Simulation summary

crystal & space group & case & functional & result \\
\hline
ThRhSb & F$\bar{4}$3m & (110) surface plane, slab thickness = 9.4 Å & DFT-r2SCAN & mean nearest-neighbor separation 2.739 angstrom; film thickness (nucleus to nucleus) 7.306 angstrom; minimum nearest-neighbour distance 2.651 angstrom \\
Ca$_{2}$Au$_{2}$Al & C2/c & (100) surface plane, slab thickness = 14.8 Å & DFT-r2SCAN & mean nearest-neighbor separation 2.769 angstrom; film thickness (nucleus to nucleus) 13.07 angstrom; minimum nearest-neighbour distance 2.575 angstrom \\
TiRh3 & - & (111) film, about 13 Å thick, with Ir for the outermost Rh & DFT-PBEsol & mean nearest-neighbor separation 2.626 angstrom; vertical height h between the lowest and highest atoms 10.88 angstrom; distance from a substituted site to the nearest host atom in the film 2.608 angstrom \\
Ti$_{3}$Mo$_{3}$Al$_{2}$ & R32 & (10$\bar{1}$0) surface plane, slab thickness = 8.1 Å & DFT-r2SCAN & mean nearest-neighbor separation 2.541 angstrom; film thickness (nucleus to nucleus) 6.752 angstrom; minimum nearest-neighbour distance 2.432 angstrom \\
InNbO$_{3}$ & R$\bar{3}$ & atomically thin sheet, 4L & r2SCAN+rVV10 & mean nearest-neighbor separation 2.015 angstrom; vertical height h between the lowest and highest atoms 25.97 angstrom; mean interlayer distance 6.978 angstrom \\
RhPdAs & P4/nmm & (100) surface plane, slab thickness = 3.9 Å & DFT-r2SCAN & mean nearest-neighbor separation 2.436 angstrom; film thickness (nucleus to nucleus) 1.944 angstrom; minimum nearest-neighbour distance 2.404 angstrom \\
Cs$_{2}$CuAuBr$_{6}$ & I4/mmm & (100) surface plane, slab thickness = 11.3 Å & DFT-HSE06 & mean nearest-neighbor separation 2.674 angstrom; film thickness (nucleus to nucleus) 11.30 angstrom; minimum nearest-neighbour distance 2.261 angstrom \\
RuCoGaGe & F$\bar{4}$3m & (110) surface plane, slab thickness = 4.2 Å & DFT-r2SCAN & mean nearest-neighbor separation 2.500 angstrom; film thickness (nucleus to nucleus) 2.450 angstrom; minimum nearest-neighbour distance 2.474 angstrom \\
Mg$_{4}$CuGa & C2/c & (001) surface plane, slab thickness = 4.8 Å & DFT-r2SCAN & mean nearest-neighbor separation 2.597 angstrom; film thickness (nucleus to nucleus) 3.897 angstrom; minimum nearest-neighbour distance 2.414 angstrom \\
ZrTeS$_{4}$ & C2/m & atomically thin sheet, 3L & HSE06+D3 & mean nearest-neighbor separation 2.577 angstrom; vertical height h between the lowest and highest atoms 14.99 angstrom; mean interlayer distance 6.031 angstrom \\
AcZnAsO & P4/nmm & (100) surface plane, slab thickness = 6.2 Å & DFT-HSE06 & mean nearest-neighbor separation 2.415 angstrom; film thickness (nucleus to nucleus) 4.479 angstrom; minimum nearest-neighbour distance 2.339 angstrom \\
AgCu4 & I4/mmm & (110) surface, 5.6 Å film & DFT-r2SCAN & mean nearest-neighbor separation 2.478 angstrom; film thickness (nucleus to nucleus) 4.123 angstrom; minimum nearest-neighbour distance 2.408 angstrom \\
CoCu$_{2}$Al & - & (11$\bar{2}$0) slab, roughly 8 Å in thickness, outermost Al sites occupied by In & DFT-PBEsol & mean nearest-neighbor separation 2.410 angstrom; vertical height h between the lowest and highest atoms 7.806 angstrom; distance from a substituted site to the nearest host atom in the film 2.631 angstrom \\
Cs2ThI6 & P-3m1 & (0001) surface, 6.8 Å film & DFT-HSE06 & mean nearest-neighbor separation 3.270 angstrom; film thickness (nucleus to nucleus) 3.557 angstrom; minimum nearest-neighbour distance 3.065 angstrom \\
ordered HfS$_{1.5}$Se$_{0.5}$ & P2$_{1}$/m & atomically thin sheet, 1L & HSE06+D3 & mean nearest-neighbor separation 2.554 angstrom; vertical height h between the lowest and highest atoms 3.032 angstrom; a 3.651 angstrom; lattice parameter b 6.320 angstrom \\
Ca$_{3}$Mg$_{2}$Al & P4/mmm & (110) surface plane, slab thickness = 8.1 Å & DFT-r2SCAN & mean nearest-neighbor separation 3.291 angstrom; film thickness (nucleus to nucleus) 5.573 angstrom; minimum nearest-neighbour distance 3.209 angstrom \\